We ran DFT (PBEsol) on Al4N3P in Pm (-1.5% biaxial strain in the (001) plane) and found that its lowest optical phonon at the zone centre (negative if imaginary) is 146.0 cm⁻¹.